{"formula": "ThFe2Si2", "sg": "#139", "xc": "r²SCAN+rVV10", "second-highest principal plasma energy divided by the highest": 1, "planar-surface α_s [%]": 49, "luminous transmittance in daylight (10 nm film) [%]": 35, "−ε_1/ε_2 at 633 nm": 0.00, "reflectance at 633 nm [%]": 45, "difference in %R between polarizations (λ = 633 nm) [points]": 11}
{"formula": "RbNbCl6", "sg": "C2/c", "xc": "r²SCAN+rVV10", "modulus of rigidity (G) [GPa]": 9, "elastic modulus (E) [GPa]": 24}
{"formula": "Ag2Al2Te3Se", "sg": "#5", "xc": "Boltzmann equation in r²SCAN+rVV10", "Wigner coherence term as a fraction of the total lattice thermal conductivity at 300 K (r2SCAN, Boltzmann transport) [%]": 8.31, "r2SCAN Boltzmann-transport lattice thermal conductivity anisotropy (highest/lowest direction) at 300 K": 1.25, "minimum over directions of the lattice thermal conductivity κ_l at 300 K from r2SCAN Boltzmann transport [W/(m K)]": 0.98, "average frequency-normalised phonon linewidth at 300 K (Boltzmann transport, r2SCAN) [%]": 3.57, "mean κ_lat at T = 300 K obtained by solving the phonon Boltzmann equation with r2SCAN force constants [W/(m K)]": 1.11}
{"formula": "Tb5SnTe5", "sg": "C2/m", "case": "(001) surface", "xc": "r²SCAN+rVV10", "surface energy per unit area [J/m^2]": 0.74}
{"formula": "MgAlCrS4", "sg": "#62", "xc": "r²SCAN+rVV10", "mass density [g cm⁻³]": 2.90, "decomposition energy ΔE_d (compound minus competing phases) [meV/atom]": -8, "cohesive energy of the solid [eV/atom]": 4.43}
{"formula": "Ti3W2O12", "sg": "Pbcn", "xc": "HSE06", "net magnetization [μB/atom]": 0.00}
{"formula": "CsNaTe", "sg": "P4/nmm", "xc": "strained cells' levels (r²SCAN, without spin-orbit coupling)", "hole deformation potential [eV]": 1.4}
{"formula": "NiGeO2", "sg": "#1", "xc": "r²SCAN+U", "thermal-conductivity-weighted median phonon mean free path Λ_50 at 300 K (Boltzmann transport, r2SCAN with Hubbard U) [nm]": 21.0, "Γ_4ph/Γ_total of heat-carrying phonons at 300 K (r2SCAN+U, BTE) [%]": 25.0}